Computed values

crystal; system; method; remark; result
bare Cu(111); reaction Et2S2 → C2H5S* + C2H5S* (Et2S2 = diethyl disulfide), 0.88 nm² cell, gas at 10 Pa; transition-state theory on optB88-vdW//r2SCAN+rVV10; "r2SCAN+rVV10 missed its lab check on sticking probabilities; crowded by its periodic images"; "activation energy for reaction out of the adsorbed state from the Arrhenius equation at 250 °C 0.17 eV; log10 of the rate constant from the adsorbed state in s⁻¹ at 250 °C 11.4; log10 of the backward rate constant (s⁻¹) at 250 °C -0.1; log10 of the reaction probability per impingement at T = 250 °C 0.0"
amorphous MoO3 with 4.1 OH per nm² (a model of molybdenum's native oxide); "reaction O-H* + Hf(NMe2)4 → O-Hf(NMe2)3* + HNMe2 (Hf(NMe2)4 = tetrakis(dimethylamido)hafnium) at a full inhibitor layer of aniline (bound by aniline + OH* → C6H6N* + H2O; 2.7 per nm²), less one molecule per cell,, 1.46 nm² cell, gas at 10 Pa"; transition-state theory on optB88-vdW//r2SCAN+rVV10; "not checked against measurements; from a constrained structure, not a true saddle; one patch of a glass that a learned potential made; the true top may be higher; with estimated vibrations"; "activation energy for reaction out of the adsorbed state from the Arrhenius equation at 250 °C 0.41 eV; log10 of the rate constant from the adsorbed state in s⁻¹ at 250 °C 9.1; log10 of the backward rate constant (s⁻¹) at 250 °C -0.6; log10 of the reaction probability per impingement at T = 250 °C 0.0"
clean molybdenum (110) surface; "reaction InCp → C5H4In* + H* (by C-H scission; InCp = (cyclopentadienyl)indium), at a gas pressure of 10 Pa, in a 1.12 nm² simulation cell"; transition-state theory on rev-vdW-DF2//r2SCAN+rVV10; "this method missed its lab check on sticking probabilities; a higher saddle may lie on the way; the adsorbed molecule has a nearly broken bond; with estimated vibrations"; "activation energy for reaction out of the adsorbed state from the Arrhenius equation at 250 °C 0.25 eV; log10 of the rate constant from the adsorbed state in s⁻¹ at 250 °C 10.7"
bare Ru(0001); "reaction HfCp2Cl2 → C10H9Cl2Hf* + H* (by C-H scission; HfCp2Cl2 = dichlorobis(cyclopentadienyl)hafnium) at a full inhibitor layer of bis(dimethylamino)dimethylsilane (bound by SiMe2(NMe2)2 → SiC6H17N2* + ½ H2; 1.9 per nm²), 1.57 nm² cell, gas at 10 Pa"; transition-state theory on rev-vdW-DF2//r2SCAN+rVV10; "not checked against measurements; an unconfirmed saddle; the inhibitors move aside, over an unknown barrier; with estimated vibrations"; "activation energy for reaction out of the adsorbed state from the Arrhenius equation at 250 °C 1.46 eV; log10 of the rate constant from the adsorbed state in s⁻¹ at 250 °C -1.9; log10 of the backward rate constant (s⁻¹) at 250 °C 5.1; log10 of the reaction probability per impingement at T = 250 °C -15.1"
amorphous SiO2 with 4.1 OH per nm²; "reaction [C4H12NSi]* + Mo(PhEt)2 → [C4H12NSi]Mo(PhEt)* + PhEt (Mo(PhEt)2 = bis(ethylbenzene)molybdenum) at a full inhibitor layer of bis(dimethylamino)dimethylsilane (bound by SiMe2(NMe2)2 + H* → SiC4H12N* + C2H7N; 2.1 per nm²), 1.45 nm² cell, gas at 10 Pa"; transition-state theory on ωB97M-V//r2SCAN+rVV10; "not checked against measurements; from a constrained structure, not a true saddle; one patch of a glass that a learned potential made; the slab has a lower form; with estimated vibrations"; "activation energy for reaction out of the adsorbed state from the Arrhenius equation at 250 °C 2.20 eV; log10 of the rate constant from the adsorbed state in s⁻¹ at 250 °C -8.4; log10 of the reaction probability per impingement at T = 250 °C -18.4"
amorphous Ta2O5 with 4.7×10¹⁴ OH/cm²; "reaction O-H* + MoO2Cl2 → O-MoO2Cl* + HCl at a full inhibitor layer of bis(dimethylamino)dimethylsilane (bound by SiMe2(NMe2)2 + H* → SiC4H12N* + C2H7N; 3.1 per nm²), at a gas pressure of 10 Pa, in a 1.27 nm² simulation cell"; transition-state theory on r2SCAN+rVV10; "not checked against measurements; an unconfirmed saddle; one patch of a glass that a learned potential made; the slab has a lower form; with estimated vibrations"; "activation energy for reaction out of the adsorbed state from the Arrhenius equation at 400 °C 1.39 eV; log10 of the frequency factor for reaction of the adsorbed molecule in s⁻¹ at 400 °C 13.2; log10 of the rate constant from the adsorbed state in s⁻¹ at 400 °C 2.8; log10 of the backward rate constant (s⁻¹) at 400 °C 13.0; log10 of the reaction probability per impingement at T = 400 °C -8.5"
amorphous InGaZnO4 with 6.9×10¹⁴ OH/cm²; "reaction O-H* + HfCl4 → O-HfCl3* + HCl at a full inhibitor layer of (dimethylamino)trimethylsilane (bound by SiMe3(NMe2) + H* → SiC3H9* + C2H7N; 3.4 per nm²), at a gas pressure of 10 Pa, in a 1.16 nm² simulation cell"; transition-state theory on HSE06-D3(BJ)//r2SCAN+rVV10; "not checked against measurements; from a constrained structure, not a true saddle; one patch of a glass that a learned potential made; the slab has a lower form; the true top may be higher; with estimated vibrations"; "activation energy for reaction out of the adsorbed state from the Arrhenius equation at 250 °C 1.55 eV; log10 of the rate constant from the adsorbed state in s⁻¹ at 250 °C -4.4; log10 of the reaction probability per impingement at T = 250 °C -17.4"
amorphous TiO2 with 4.1×10¹⁴ OH/cm²; reaction O-H* + MoOF4 → O-MoOF3* + HF, at a gas pressure of 10 Pa, in a 1.46 nm² simulation cell; transition-state theory on rev-vdW-DF2//r2SCAN+rVV10; "this method missed its lab check on sticking probabilities; one patch of a glass that a learned potential made"; "activation energy for reaction out of the adsorbed state from the Arrhenius equation at 250 °C 0.48 eV; log10 of the rate constant from the adsorbed state in s⁻¹ at 250 °C 8.1; log10 of the backward rate constant (s⁻¹) at 250 °C 11.4; log10 of the reaction probability per impingement at T = 250 °C -0.5"
Ge(100)-p(2×2) (bare surface, buckled dimers); reaction SiH4 → SiH3* + H*, at a gas pressure of 10 Pa, in a 1.28 nm² simulation cell; transition-state theory on optB88-vdW//r2SCAN+rVV10; "r2SCAN+rVV10 missed its lab check on sticking probabilities; a lower path may exist"; "activation energy for reaction out of the adsorbed state from the Arrhenius equation at 250 °C 0.69 eV; log10 of the rate constant from the adsorbed state in s⁻¹ at 250 °C 5.6; log10 of the backward rate constant (s⁻¹) at 250 °C -2.4; lg(rf / s⁻¹) per site, reverse reaction excluded, T = 250 °C -1.8"
bare (100) face of TiN; "reaction Hacac → acac* + H* (by O-H scission, with the H going to the surface's N; Hacac = acetylacetone (enol)), at a gas pressure of 10 Pa, in a 1.16 nm² simulation cell"; transition-state theory on optB88-vdW//r2SCAN+rVV10; "r2SCAN+rVV10 missed its lab check on sticking probabilities; a structure isn't fully relaxed"; "activation energy for reaction out of the adsorbed state from the Arrhenius equation at 250 °C 0.76 eV; log10 of the rate constant from the adsorbed state in s⁻¹ at 250 °C 7.1; log10 of the backward rate constant (s⁻¹) at 250 °C 10.4; lg(rf / s⁻¹) per site, reverse reaction excluded, T = 250 °C 4.4"
a-Si3N4 slab terminated by NH2 (4.3 nm⁻²) and NH (4.3 nm⁻²); "reaction [C5H9O2]* + Mo(CO)6 → [C5H9O2]Mo(CO)5* + CO at a full inhibitor layer of pivalic acid (bound by tBuCOOH + NH2* → C5H9O2* + NH3; 3.4 per nm²), less one molecule per cell,, at a gas pressure of 10 Pa, in a 1.16 nm² simulation cell"; transition-state theory on rev-vdW-DF2//r2SCAN+rVV10; "not checked against measurements; its edge-sharing tetrahedra may be unusually reactive; one patch of a glass that a learned potential made; the slab has a lower form; with estimated vibrations"; "activation energy for reaction out of the adsorbed state from the Arrhenius equation at 250 °C 1.46 eV; log10 of the rate constant from the adsorbed state in s⁻¹ at 250 °C -1.4; log10 of the backward rate constant (s⁻¹) at 250 °C 8.5; log10 of the reaction probability per impingement at T = 250 °C -14.0"
clean (001) surface of C54-type TiSi2; reaction Mo(CO)6 → Mo(CO)5* + CO* (with further changes of bonds), at a gas pressure of 10 Pa, in a 1.57 nm² simulation cell; transition-state theory on r2SCAN+rVV10; "this method missed its lab check on sticking probabilities; includes a rearrangement of the surface; other bonds change too; the adsorbed molecule has a nearly broken bond; the slab has a lower form"; "activation energy for reaction out of the adsorbed state from the Arrhenius equation at 250 °C 0.45 eV; log10 of the frequency factor for reaction of the adsorbed molecule in s⁻¹ at 250 °C 13.3; log10 of the rate constant from the adsorbed state in s⁻¹ at 250 °C 9.0; lg(rf / s⁻¹) per site, reverse reaction excluded, T = 250 °C 4.2"
a-Si2N2O surface with 1.7 NH2 nm⁻², 3.4 OH nm⁻² and 3.4 NH nm⁻²; "reaction N-H* + MoCl5 → N-MoCl4* + HCl at a full inhibitor layer of (dimethylamino)trimethylsilane (bound by SiMe3(NMe2) + H* → SiC3H9* + C2H7N; 2.5 per nm²), at a gas pressure of 10 Pa, in a 1.18 nm² simulation cell"; transition-state theory on rev-vdW-DF2//r2SCAN+rVV10; "not checked against measurements; its edge-sharing tetrahedra may be unusually reactive; one patch of a glass that a learned potential made; the slab has a lower form; with estimated vibrations"; "activation energy for reaction out of the adsorbed state from the Arrhenius equation at 400 °C 0.63 eV; log10 of the rate constant from the adsorbed state in s⁻¹ at 400 °C 4.9; log10 of the reaction probability per impingement at T = 400 °C -8.8"
clean tungsten (110) surface; "reaction MoF6 → MoF5* + F* at a full inhibitor layer of acetic acid (bound by AcOH → C2H3O2* + ½ H2; 7.4 per nm²), less one molecule per cell,, at a gas pressure of 10 Pa, in a 1.48 nm² simulation cell"; transition-state theory on r2SCAN+rVV10; "not checked against measurements; each molecule is taken to wait as the bound ion; the adsorbed precursor is ionized, so this holds only at about one per cell; with estimated vibrations"; "activation energy for reaction out of the adsorbed state from the Arrhenius equation at 400 °C 1.05 eV; log10 of the frequency factor for reaction of the adsorbed molecule in s⁻¹ at 400 °C 12.0; log10 of the rate constant from the adsorbed state in s⁻¹ at 400 °C 4.1; lg(rf / s⁻¹) per site, reverse reaction excluded, T = 400 °C 3.8"
amorphous Al2O3 with 7.2×10¹⁴ OH/cm²; "reaction [C6H5O]* + MoO2Cl2 → Cl* + [C6H5O]MoO2Cl at a full inhibitor layer of phenol (bound by phenol + OH* → C6H5O* + H2O; 3.6 per nm²), at a gas pressure of 10 Pa, in a 1.11 nm² simulation cell"; transition-state theory on r2SCAN+rVV10; "not checked against measurements; from a constrained structure, not a true saddle; one patch of a glass that a learned potential made; the products lie above the transition state; the slab has a lower form; with estimated vibrations"; "activation energy for reaction out of the adsorbed state from the Arrhenius equation at 400 °C 0.66 eV; log10 of the frequency factor for reaction of the adsorbed molecule in s⁻¹ at 400 °C 11.4; log10 of the rate constant from the adsorbed state in s⁻¹ at 400 °C 6.5; log10 of the reaction probability per impingement at T = 400 °C -6.6"
amorphous HfO2 with 6.7×10¹⁴ OH/cm²; "reaction O-H* + HfCl4 → O-HfCl3* + HCl at a full inhibitor layer of pyrrole (bound by pyrrole + OH* → C4H4N* + H2O; 3.3 per nm²), less one molecule per cell,, at a gas pressure of 10 Pa, in a 1.19 nm² simulation cell"; transition-state theory on HSE06-D3(BJ)//r2SCAN+rVV10; "not checked against measurements; one patch of a glass that a learned potential made; with estimated vibrations"; "activation energy for reaction out of the adsorbed state from the Arrhenius equation at 250 °C 1.48 eV; log10 of the rate constant from the adsorbed state in s⁻¹ at 250 °C -1.1; log10 of the backward rate constant (s⁻¹) at 250 °C 10.3; log10[k_des(product) (s⁻¹)] at 250 °C 13.0; log10 of the reaction probability per impingement at T = 250 °C 0.0"